DFT results

crystal, case, theory, remark, +2/0 trap level above the valence band edge of amorphous Hf0.5Zr0.5O2 [eV]
oxygen vacancy near the a-Hf0.5Zr0.5O2/a-SiO2 interface, "interface 1, depth 3.1 Å into a-SiO2, 2 silicon neighbors", TASK, one site in one model; not converged with the cell's size; the same calculation in HSE06 missed its lab check, 2.38